Simulation summary

[r2SCAN+rVV10] single Co adatom on the Al(111) surface whose outermost layer is one-quarter Sn (remark: functionals disagree on its spin; the added element's arrangement is assumed): closest Al separation at the diffusion saddle point (lowest-barrier hop) = 2.25 Å, saddle-point height over the outermost atom of the clean surface, lowest-energy hopping path = 0.56 Å, size of the adatom's Hirshfeld spin moment at the activated state of the easiest hop = 1.62 μ_B